DFT results

aqueous [Hf(C4H5NO4)(OH)2(H2O)3] complex, dodecahedral, singlet, ligand bound by 1 amine N and 2 carboxyl O; ligand, in any protonation state: iminodiacetate
functional: B3LYP-D4/C-PCM with 12 explicit outer waters
mean bond length from Hf to the ligand's carboxyl O: 2.174 Å
mean bond length from Hf to the ligand's amine N: 2.453 Å
mean bond length from Hf to hydroxide: 2.100 Å
mean bond length from Hf to water: 2.336 Å
number of hydrogen bonds donated to the outer waters: 8
number of hydrogen bonds accepted from the outer waters: 7